DFT results

| Compound | Symmetry | Case | Method | Result | lab value |
|---|---|---|---|---|---|
| AlIn4As2Sb3 | R3m, no. 160 | - | PET-OMAD-S (machine-learned potential) | C44 19.75 GPa | - |
| CsCl-type AgSc | - | - | r2SCAN meta-GGA | C44 48.35 GPa; Poisson's ratio from the Hill-averaged bulk and shear moduli 0.320; polycrystalline P-wave velocity 4.659 km s⁻¹; polycrystalline transverse sound velocity 2.396 km s⁻¹; Debye characteristic temperature from elastic data 294.5 K | - |
| zirconium germanate | I-4m2, no. 119 | - | PET-OMAD-S (machine-learned potential) | C44 42.54 GPa; Poisson's ratio from the Hill-averaged bulk and shear moduli 0.358; polycrystalline P-wave velocity 7.042 km s⁻¹; polycrystalline transverse sound velocity 3.308 km s⁻¹; Debye characteristic temperature from elastic data 478.8 K | - |
| gallium antimonide | P63mc, no. 186 | on the lattice of InSb | DFT-LDA | C44 21.33 GPa; Poisson's ratio from the Hill-averaged bulk and shear moduli 0.046; polycrystalline P-wave velocity 3.268 km s⁻¹; polycrystalline transverse sound velocity 2.255 km s⁻¹; Debye characteristic temperature from elastic data 226.1 K | unstrained GaSb (F-43m): longitudinal speed of sound = 4.26 km/s (298 K), transverse speed of sound = 2.52 km/s, Debye temperature = 265 K; unstrained GaSb (zincblende, F-43m): Poisson's ratio = 0.31 |
| InCdEu6 | P-6m2, no. 187 | - | PET-OMat-S (machine-learned potential) | C44 9.39 GPa | - |
| B2 RuHf | - | - | AM05 | C44 87.51 GPa; Poisson's ratio from the Hill-averaged bulk and shear moduli 0.288; polycrystalline P-wave velocity 5.040 km s⁻¹; polycrystalline transverse sound velocity 2.751 km s⁻¹; Debye characteristic temperature from elastic data 359.8 K | - |
| Cd2AsBr | R3m, no. 160 | - | PET-OMat-S (machine-learned potential) | C44 3.87 GPa | - |
| VWTa3C5 | R3m, no. 160 | - | PET-OMat-S (machine-learned potential) | C44 208.1 GPa | - |
| CSi5 | P3m1, no. 156 | - | GFN1-xTB (tight binding) | C44 45.36 GPa | - |
| ZrHf2N2 | R-3m, no. 166 | - | PET-OMAD-S (machine-learned potential) | C44 100.6 GPa; Poisson's ratio from the Hill-averaged bulk and shear moduli 0.268; polycrystalline P-wave velocity 5.405 km s⁻¹; polycrystalline transverse sound velocity 3.043 km s⁻¹; Debye characteristic temperature from elastic data 420.3 K | - |
| Al3NPAs | P3m1, no. 156 | - | MACE-MPA-0 (machine-learned potential) | C44 33.25 GPa; Poisson's ratio from the Hill-averaged bulk and shear moduli 0.340; HV (empirical estimate) 5.026 GPa; polycrystalline P-wave velocity 6.641 km s⁻¹; polycrystalline transverse sound velocity 3.267 km s⁻¹; Debye characteristic temperature from elastic data 418.1 K | - |
| ordered HgS0.875Se0.125 | P3m1, no. 156 | - | MACE-MPA-0 (machine-learned potential) | C44 12.09 GPa | - |
| boron antimonide | P-6m2, no. 187 | - | DFT-LDA | C44 6.14 GPa | - |
| Ba2PbSn3O9 | P4/mmm | - | MACE-MPA-0 (machine-learned potential) | C44 79.27 GPa; Poisson's ratio from the Hill-averaged bulk and shear moduli 0.252; polycrystalline P-wave velocity 5.687 km s⁻¹; polycrystalline transverse sound velocity 3.274 km s⁻¹; Debye characteristic temperature from elastic data 444.6 K | - |
| BiSbSe3 | R3m, no. 160 | - | PET-OMAD-S+D3(BJ) (machine-learned potential) | C44 42.66 GPa; Poisson's ratio from the Hill-averaged bulk and shear moduli 0.286 | - |
| MgCd3S3Se | P3m1, no. 156 | - | PET-OMat-S (machine-learned potential) | C44 15.26 GPa; Poisson's ratio from the Hill-averaged bulk and shear moduli 0.351; polycrystalline P-wave velocity 4.169 km s⁻¹; polycrystalline transverse sound velocity 1.999 km s⁻¹; Debye characteristic temperature from elastic data 225.0 K | - |
| ordered AlP0.5Sb0.5 | P-4m2, no. 115 | - | MACE-MPA-0 (machine-learned potential) | C44 44.76 GPa | - |
| AlLaSc2O6 | R3, no. 146 | - | MACE-MPA-0 (machine-learned potential) | C44 53.35 GPa; Poisson's ratio from the Hill-averaged bulk and shear moduli 0.318; polycrystalline P-wave velocity 6.931 km s⁻¹; polycrystalline transverse sound velocity 3.582 km s⁻¹; Debye characteristic temperature from elastic data 518.0 K | - |
| ordered PtS1.75Te0.25 | R3m, no. 160 | - | MACE-MPA-0 (machine-learned potential) | C44 21.06 GPa | - |
| TiCo3Al2 | P-3m1 | - | PET-OMat-S (machine-learned potential) | C44 62.89 GPa | - |
| ZrHfBa2O6 | P4/mmm, no. 123 | - | PET-MAD-S 1.6 (machine-learned potential) | C44 90.79 GPa | - |
| Mg2SnGeO6 | R3 | - | rigid-ion Morse (force field) | C44 57.78 GPa; Poisson's ratio from the Hill-averaged bulk and shear moduli 0.294; polycrystalline P-wave velocity 7.187 km s⁻¹; polycrystalline transverse sound velocity 3.885 km s⁻¹; Debye characteristic temperature from elastic data 586.5 K | - |
| Mg2BeS2Se | P3m1, no. 156 | - | MACE-MPA-0 (machine-learned potential) | C44 9.43 GPa; Poisson's ratio from the Hill-averaged bulk and shear moduli 0.377; polycrystalline P-wave velocity 5.401 km s⁻¹; polycrystalline transverse sound velocity 2.403 km s⁻¹; Debye characteristic temperature from elastic data 289.8 K | - |
| ordered HgS0.5Se0.5 | P3m1, no. 156 | - | Stillinger-Weber (force field) | C44 19.15 GPa | - |
| In2NP | P-4m2, no. 115 | - | DFT (PBEsol) | C44 43.85 GPa; Poisson's ratio from the Hill-averaged bulk and shear moduli 0.327; HV (empirical estimate) 5.384 GPa; polycrystalline P-wave velocity 4.938 km s⁻¹; polycrystalline transverse sound velocity 2.502 km s⁻¹; Debye characteristic temperature from elastic data 307.5 K | - |
| ScInO3 | R-3c, no. 167 | - | MACE-MPA-0 (machine-learned potential) | C44 59.89 GPa; Poisson's ratio from the Hill-averaged bulk and shear moduli 0.344; polycrystalline P-wave velocity 6.085 km s⁻¹; polycrystalline transverse sound velocity 2.967 km s⁻¹; Debye characteristic temperature from elastic data 424.8 K | - |
| Bi3Sb5 | R3m, no. 160 | - | DFT (PBEsol) | C44 26.88 GPa; Poisson's ratio from the Hill-averaged bulk and shear moduli 0.266; polycrystalline P-wave velocity 3.045 km s⁻¹; polycrystalline transverse sound velocity 1.718 km s⁻¹; Debye characteristic temperature from elastic data 179.5 K | - |
| Pt5Fe | P-3m1, no. 164 | - | SevenNet-l3i5 (machine-learned potential) | C44 49.96 GPa | - |
| magnesium orthogermanate | P-3m1, no. 164 | - | MACE-MPA-0 (machine-learned potential) | C44 57.27 GPa | - |
| ordered In0.5Sc0.5N | P3m1, no. 156 | - | SevenNet-0 (machine-learned potential) | C44 48.06 GPa | - |
| Na2TaNbO6 | P4/m | - | MACE-MPA-0 (machine-learned potential) | C44 80.42 GPa | - |
| In3Sb2As | P3m1, no. 156 | - | SevenNet-l3i5 (machine-learned potential) | C44 12.66 GPa; Poisson's ratio from the Hill-averaged bulk and shear moduli 0.343; HV (empirical estimate) 2.132 GPa; polycrystalline P-wave velocity 3.319 km s⁻¹; polycrystalline transverse sound velocity 1.624 km s⁻¹; Debye characteristic temperature from elastic data 167.2 K | - |